First-principles data

- Ti2Ni2Pd2InAl (P-4m2): r2SCAN free-carrier plasma energy without interband screening 3.73 eV, minimum Drude plasma frequency over polarization directions 3.62 eV, lowest-energy plasmon 14.11 eV, solar energy absorption of an opaque layer 46 %, T_vis of a 10 nm film 25 %, spectral width of the hyperbolic regime 0.00 eV
- ScHf2InC (scandium hafnium indium carbide) (P4/mmm): r2SCAN free-carrier plasma energy without interband screening 3.76 eV, minimum Drude plasma frequency over polarization directions 3.68 eV, lowest-energy plasmon 0.78 eV, width of the transparency window above the plasmon 0.00 eV, solar energy absorption of an opaque layer 54 %, T_vis of a 10 nm film 20 %
- ZrTiSe (P4/nmm): r2SCAN free-carrier plasma energy without interband screening 2.47 eV, minimum Drude plasma frequency over polarization directions 1.48 eV, lowest-energy plasmon 18.93 eV, solar energy absorption of an opaque layer 51 %, T_vis of a 10 nm film 25 %, spectral width of the hyperbolic regime 0.00 eV
- VNi8B2 (C2/m): r2SCAN free-carrier plasma energy without interband screening 3.21 eV, minimum Drude plasma frequency over polarization directions 2.86 eV, lowest-energy plasmon 14.30 eV, plasmonic FOM (−Re ε/Im ε) at 633 nm 0.25, solar energy absorption of an opaque layer 36 %, T_vis of a 10 nm film 16 %
- Y8SiSe4S3 (R-3m): r2SCAN free-carrier plasma energy without interband screening 3.74 eV, minimum Drude plasma frequency over polarization directions 3.08 eV, lowest-energy plasmon 17.11 eV, plasmonic FOM (−Re ε/Im ε) at 633 nm 0.44, solar energy absorption of an opaque layer 46 %, T_vis of a 10 nm film 65 %
- Sr-La-Pd compound SrLa2Pd2 (P4/mbm): r2SCAN free-carrier plasma energy without interband screening 2.77 eV, minimum Drude plasma frequency over polarization directions 2.69 eV, lowest-energy plasmon 10.09 eV, plasmonic FOM (−Re ε/Im ε) at 633 nm 0.09, solar energy absorption of an opaque layer 43 %, T_vis of a 10 nm film 31 %
- ThPtH (thorium platinum hydride) (P21/m): r2SCAN free-carrier plasma energy without interband screening 4.62 eV, minimum Drude plasma frequency over polarization directions 3.78 eV, lowest-energy plasmon 13.89 eV, solar energy absorption of an opaque layer 50 %, T_vis of a 10 nm film 30 %, spectral width of the hyperbolic regime 0.00 eV
- Hg2GaCl (mercury gallium chloride) (P21/m): r2SCAN+rVV10 free-carrier plasma energy without interband screening 3.37 eV, minimum Drude plasma frequency over polarization directions 0.87 eV, lowest-energy plasmon 9.05 eV, solar energy absorption of an opaque layer 54 %, T_vis of a 10 nm film 27 %, spectral width of the hyperbolic regime 0.40 eV
- Ca3Ir4Si4 (calcium iridium silicide) (Immm): r2SCAN free-carrier plasma energy without interband screening 3.68 eV, minimum Drude plasma frequency over polarization directions 2.37 eV, lowest-energy plasmon 17.93 eV, solar energy absorption of an opaque layer 43 %, T_vis of a 10 nm film 27 %, spectral width of the hyperbolic regime 0.13 eV
- La2RuGe (lanthanum ruthenium germanide) (P21/m): r2SCAN free-carrier plasma energy without interband screening 2.82 eV, minimum Drude plasma frequency over polarization directions 2.19 eV, lowest-energy plasmon 12.03 eV, solar energy absorption of an opaque layer 43 %, T_vis of a 10 nm film 25 %, spectral width of the hyperbolic regime 0.00 eV
- Sr-Ca-Mg-Sn compound SrCaMg2Sn2 (P-3m1): r2SCAN free-carrier plasma energy without interband screening 2.08 eV, lowest-energy plasmon 11.62 eV, onset of interband transitions 0.54 eV, solar energy absorption of an opaque layer 52 %, T_vis of a 10 nm film 17 %, spectral width of the hyperbolic regime 0.00 eV
- La-Zn-Sn compound LaZnSn2 (P4/nmm): r2SCAN free-carrier plasma energy without interband screening 4.60 eV, minimum Drude plasma frequency over polarization directions 2.92 eV, lowest-energy plasmon 13.17 eV, solar energy absorption of an opaque layer 43 %, T_vis of a 10 nm film 22 %, spectral width of the hyperbolic regime 0.00 eV
- Fe-Ni-Ga compound Fe2Ni2Ga (R-3m): r2SCAN free-carrier plasma energy without interband screening 6.15 eV, minimum Drude plasma frequency over polarization directions 5.77 eV, lowest-energy plasmon 15.79 eV, plasmonic FOM (−Re ε/Im ε) at 633 nm 0.19, solar energy absorption of an opaque layer 36 %, T_vis of a 10 nm film 26 %
- LaPtGe3 (lanthanum platinum germanide) (I4mm): r2SCAN free-carrier plasma energy without interband screening 4.67 eV, minimum Drude plasma frequency over polarization directions 3.00 eV, lowest-energy plasmon 15.45 eV, solar energy absorption of an opaque layer 42 %, T_vis of a 10 nm film 18 %, spectral width of the hyperbolic regime 0.00 eV
- Ti4AuAlN2 (titanium gold aluminum nitride) (P-6m2): r2SCAN free-carrier plasma energy without interband screening 2.66 eV, minimum Drude plasma frequency over polarization directions 2.22 eV, lowest-energy plasmon 14.19 eV, solar energy absorption of an opaque layer 42 %, T_vis of a 10 nm film 23 %, spectral width of the hyperbolic regime 0.00 eV
- Li-Zr-Pd compound LiZrPd (P4/nmm): r2SCAN free-carrier plasma energy without interband screening 3.64 eV, minimum Drude plasma frequency over polarization directions 3.31 eV, lowest-energy plasmon 10.45 eV, solar energy absorption of an opaque layer 41 %, T_vis of a 10 nm film 19 %, spectral width of the hyperbolic regime 0.00 eV
- Mg-Ti-Pd compound Mg2TiPd8 (C2/m): r2SCAN free-carrier plasma energy without interband screening 3.12 eV, minimum Drude plasma frequency over polarization directions 2.54 eV, plasmonic FOM (−Re ε/Im ε) at 633 nm 0.24, solar energy absorption of an opaque layer 35 %, T_vis of a 10 nm film 15 %, spectral width of the hyperbolic regime 0.00 eV
- Y5AlS4 (yttrium aluminum sulfide) (I4/m): r2SCAN free-carrier plasma energy without interband screening 3.72 eV, minimum Drude plasma frequency over polarization directions 3.43 eV, lowest-energy plasmon 14.97 eV, plasmonic FOM (−Re ε/Im ε) at 633 nm 0.13, solar energy absorption of an opaque layer 52 %, T_vis of a 10 nm film 46 %
- Cu-Au-Zn compound CuAu6Zn2 (C2/m): r2SCAN free-carrier plasma energy without interband screening 7.69 eV, minimum Drude plasma frequency over polarization directions 7.02 eV, plasmonic FOM (−Re ε/Im ε) at 633 nm 3.1, solar energy absorption of an opaque layer 20 %, T_vis of a 10 nm film 48 %, spectral width of the hyperbolic regime 0.00 eV
- Y-Au-Ga compound Y2AuGa7 (P4mm): r2SCAN free-carrier plasma energy without interband screening 3.20 eV, minimum Drude plasma frequency over polarization directions 1.75 eV, lowest-energy plasmon 13.76 eV, plasmonic FOM (−Re ε/Im ε) at 633 nm 0.27, solar energy absorption of an opaque layer 34 %, T_vis of a 10 nm film 16 %
- Ca3AgGe3 (Cmcm): r2SCAN free-carrier plasma energy without interband screening 2.53 eV, minimum Drude plasma frequency over polarization directions 0.68 eV, lowest-energy plasmon 13.27 eV, onset of interband transitions 0.38 eV, solar energy absorption of an opaque layer 52 %, T_vis of a 10 nm film 27 %
- Au-In-Sn-Bi compound Au4InSn2Bi (I4/mmm): r2SCAN free-carrier plasma energy without interband screening 8.21 eV, minimum Drude plasma frequency over polarization directions 8.13 eV, lowest-energy plasmon 10.03 eV, plasmonic FOM (−Re ε/Im ε) at 633 nm 1.6, solar energy absorption of an opaque layer 14 %, T_vis of a 10 nm film 18 %
- Nb-V compound NbV (Pm-3m): r2SCAN free-carrier plasma energy without interband screening 6.60 eV, lowest-energy plasmon 10.60 eV, solar energy absorption of an opaque layer 35 %, T_vis of a 10 nm film 18 %, average interband ε₂ between 800 and 2500 nm 40
- Ca3Ni2As4 (calcium nickel arsenide) (C2/m): r2SCAN free-carrier plasma energy without interband screening 2.71 eV, minimum Drude plasma frequency over polarization directions 1.48 eV, lowest-energy plasmon 15.10 eV, solar energy absorption of an opaque layer 56 %, T_vis of a 10 nm film 31 %, spectral width of the hyperbolic regime 0.23 eV
- CuNiAsS2 (Cmc21): r2SCAN free-carrier plasma energy without interband screening 1.93 eV, minimum Drude plasma frequency over polarization directions 1.59 eV, lowest-energy plasmon 21.44 eV, solar energy absorption of an opaque layer 51 %, T_vis of a 10 nm film 31 %, spectral width of the hyperbolic regime 0.00 eV
- Ca3AgAl3Ge2 (calcium silver aluminum germanide) (P-62m): r2SCAN free-carrier plasma energy without interband screening 2.66 eV, minimum Drude plasma frequency over polarization directions 2.58 eV, lowest-energy plasmon 13.91 eV, solar energy absorption of an opaque layer 45 %, T_vis of a 10 nm film 16 %, spectral width of the hyperbolic regime 0.00 eV
- ZrTa2AlC2 (zirconium tantalum aluminum carbide) (P63/mmc): r2SCAN free-carrier plasma energy without interband screening 3.84 eV, minimum Drude plasma frequency over polarization directions 2.25 eV, lowest-energy plasmon 21.36 eV, solar energy absorption of an opaque layer 47 %, T_vis of a 10 nm film 24 %, spectral width of the hyperbolic regime 0.02 eV
- Ni-Rh-Ga compound Ni3Rh2Ga8 (Cmmm): r2SCAN free-carrier plasma energy without interband screening 4.77 eV, minimum Drude plasma frequency over polarization directions 4.13 eV, lowest-energy plasmon 15.22 eV, plasmonic FOM (−Re ε/Im ε) at 633 nm 0.66, solar energy absorption of an opaque layer 33 %, T_vis of a 10 nm film 38 %
- Mo-Rh-Pt compound Mo2Rh3Pt3 (Pm): r2SCAN free-carrier plasma energy without interband screening 3.53 eV, minimum Drude plasma frequency over polarization directions 3.23 eV, solar energy absorption of an opaque layer 33 %, T_vis of a 10 nm film 8 %, spectral width of the hyperbolic regime 0.00 eV, average interband ε₂ between 800 and 2500 nm 58
- Ca-Ni-Al compound CaNi4Al8 (I4/mmm): r2SCAN free-carrier plasma energy without interband screening 4.15 eV, minimum Drude plasma frequency over polarization directions 3.61 eV, lowest-energy plasmon 16.56 eV, solar energy absorption of an opaque layer 41 %, T_vis of a 10 nm film 27 %, spectral width of the hyperbolic regime 0.00 eV
- Sc-Ag-Zn compound ScAg3Zn8 (P3m1): r2SCAN free-carrier plasma energy without interband screening 3.98 eV, minimum Drude plasma frequency over polarization directions 3.61 eV, lowest-energy plasmon 11.16 eV, plasmonic FOM (−Re ε/Im ε) at 633 nm 0.40, solar energy absorption of an opaque layer 34 %, T_vis of a 10 nm film 20 %
- ZrVMn4 (R3m): r2SCAN free-carrier plasma energy without interband screening 3.25 eV, minimum Drude plasma frequency over polarization directions 3.06 eV, lowest-energy plasmon 16.42 eV, solar energy absorption of an opaque layer 43 %, T_vis of a 10 nm film 18 %, spectral width of the hyperbolic regime 0.00 eV